First-principles data

formula & symmetry & functional & result \\
\hline
Ba2RhIr & Amm2 & r2SCAN & interband imaginary permittivity ε″ at 3 eV 11; interband imaginary permittivity ε″ at 5 eV 5.2 \\
SmNiAs & P-6m2, #187 & r2SCAN & interband imaginary permittivity ε″ at 0.5 eV 23; interband imaginary permittivity ε″ at 0.75 eV 3.5; interband imaginary permittivity ε″ at 1 eV 17; interband imaginary permittivity ε″ at 1.25 eV 20; interband imaginary permittivity ε″ at 1.5 eV 21; interband imaginary permittivity ε″ at 2 eV 10 \\
Ca2NiRhGa & Imm2, #44 & r2SCAN & interband imaginary permittivity ε″ at 3 eV 9.6; interband imaginary permittivity ε″ at 5 eV 4.0 \\
Sc3Mg2Pd3 & P63/mcm & r2SCAN & interband imaginary permittivity ε″ at 0.5 eV 77; interband imaginary permittivity ε″ at 0.75 eV 75; interband imaginary permittivity ε″ at 1 eV 50; interband imaginary permittivity ε″ at 1.25 eV 34; interband imaginary permittivity ε″ at 1.5 eV 24; interband imaginary permittivity ε″ at 2 eV 14 \\
ordered AgGa0.5Al0.5 & C2/c, #15 & r2SCAN & interband imaginary permittivity ε″ at 0.5 eV 69; interband imaginary permittivity ε″ at 0.75 eV 50; interband imaginary permittivity ε″ at 1 eV 44; interband imaginary permittivity ε″ at 1.25 eV 49; interband imaginary permittivity ε″ at 1.5 eV 42; interband imaginary permittivity ε″ at 2 eV 27 \\
Sn4S5 & I4/m & r²SCAN+rVV10 & interband imaginary permittivity ε″ at 3 eV 18; interband imaginary permittivity ε″ at 5 eV 8.5 \\
La2Ni2Ga & C2/c, #15 & r2SCAN & interband imaginary permittivity ε″ at 0.5 eV 73; interband imaginary permittivity ε″ at 0.75 eV 48; interband imaginary permittivity ε″ at 1 eV 45; interband imaginary permittivity ε″ at 1.25 eV 35; interband imaginary permittivity ε″ at 1.5 eV 31; interband imaginary permittivity ε″ at 2 eV 22 \\
La2MgCoAl & P4/mmm, #123 & r2SCAN & interband imaginary permittivity ε″ at 3 eV 9.2; interband imaginary permittivity ε″ at 5 eV 5.2 \\
Au2BiTe & R-3m, #166 & r²SCAN+rVV10 & interband imaginary permittivity ε″ at 0.5 eV 112; interband imaginary permittivity ε″ at 0.75 eV 91; interband imaginary permittivity ε″ at 1 eV 48; interband imaginary permittivity ε″ at 1.25 eV 30; interband imaginary permittivity ε″ at 1.5 eV 26; interband imaginary permittivity ε″ at 2 eV 19 \\
LaIrAl2 & R-3m, #166 & r2SCAN & interband imaginary permittivity ε″ at 0.5 eV 40; interband imaginary permittivity ε″ at 0.75 eV 14; interband imaginary permittivity ε″ at 1 eV 23; interband imaginary permittivity ε″ at 1.25 eV 19; interband imaginary permittivity ε″ at 1.5 eV 16; interband imaginary permittivity ε″ at 2 eV 11 \\
YRuIrP2 & I-4m2 & r2SCAN & interband imaginary permittivity ε″ at 3 eV 13; interband imaginary permittivity ε″ at 5 eV 11 \\
LaAu5Zn & I-4m2, #119 & r2SCAN & interband imaginary permittivity ε″ at 3 eV 9.3; interband imaginary permittivity ε″ at 5 eV 6.5 \\
Ca3NiAl3Sn2 & P-62m & r2SCAN & interband imaginary permittivity ε″ at 0.5 eV 8.6; interband imaginary permittivity ε″ at 0.75 eV 19; interband imaginary permittivity ε″ at 1 eV 41; interband imaginary permittivity ε″ at 1.25 eV 33; interband imaginary permittivity ε″ at 1.5 eV 24; interband imaginary permittivity ε″ at 2 eV 24 \\
MoRu3 & Imm2, #44 & r2SCAN & interband imaginary permittivity ε″ at 0.5 eV 125; interband imaginary permittivity ε″ at 0.75 eV 64; interband imaginary permittivity ε″ at 1 eV 50; interband imaginary permittivity ε″ at 1.25 eV 49; interband imaginary permittivity ε″ at 1.5 eV 44; interband imaginary permittivity ε″ at 2 eV 46 \\
Yb2In & Pnma, #62 & r2SCAN & interband imaginary permittivity ε″ at 3 eV 7.3; interband imaginary permittivity ε″ at 5 eV 4.9 \\
HfZrCu2Ga2 & P-6m2 & r2SCAN & interband imaginary permittivity ε″ at 3 eV 11; interband imaginary permittivity ε″ at 5 eV 12 \\
Au6Ga2Al & P-62m & r2SCAN & interband imaginary permittivity ε″ at 0.5 eV 148; interband imaginary permittivity ε″ at 0.75 eV 71; interband imaginary permittivity ε″ at 1 eV 47; interband imaginary permittivity ε″ at 1.25 eV 29; interband imaginary permittivity ε″ at 1.5 eV 24; interband imaginary permittivity ε″ at 2 eV 20 \\
ScGe & Pnma & r2SCAN & interband imaginary permittivity ε″ at 3 eV 15; interband imaginary permittivity ε″ at 5 eV 11 \\
In3Se2 & Fdd2, #43 & r²SCAN+rVV10 & interband imaginary permittivity ε″ at 3 eV 19; interband imaginary permittivity ε″ at 5 eV 6.6 \\
Y8Pt3Te4S & R-3m, #166 & r²SCAN+rVV10 & interband imaginary permittivity ε″ at 0.5 eV 56; interband imaginary permittivity ε″ at 0.75 eV 24; interband imaginary permittivity ε″ at 1 eV 12; interband imaginary permittivity ε″ at 1.25 eV 9.8; interband imaginary permittivity ε″ at 1.5 eV 6.1; interband imaginary permittivity ε″ at 2 eV 3.5 \\
CoPt2 & P-3m1, #164 & r2SCAN & interband imaginary permittivity ε″ at 0.5 eV 82; interband imaginary permittivity ε″ at 0.75 eV 75; interband imaginary permittivity ε″ at 1 eV 48; interband imaginary permittivity ε″ at 1.25 eV 35; interband imaginary permittivity ε″ at 1.5 eV 31; interband imaginary permittivity ε″ at 2 eV 24 \\
Mg7Ni2In2 & Immm, #71 & r2SCAN & interband imaginary permittivity ε″ at 0.5 eV 72; interband imaginary permittivity ε″ at 0.75 eV 44; interband imaginary permittivity ε″ at 1 eV 29; interband imaginary permittivity ε″ at 1.25 eV 24; interband imaginary permittivity ε″ at 1.5 eV 24; interband imaginary permittivity ε″ at 2 eV 30 \\
MnRh2Ir & P4/mmm & r2SCAN & interband imaginary permittivity ε″ at 3 eV 21; interband imaginary permittivity ε″ at 5 eV 5.3 \\
Ca2Rh4Ge3Sb & P-4m2, #115 & r2SCAN & interband imaginary permittivity ε″ at 0.5 eV 66; interband imaginary permittivity ε″ at 0.75 eV 48; interband imaginary permittivity ε″ at 1 eV 30; interband imaginary permittivity ε″ at 1.25 eV 29; interband imaginary permittivity ε″ at 1.5 eV 29; interband imaginary permittivity ε″ at 2 eV 12 \\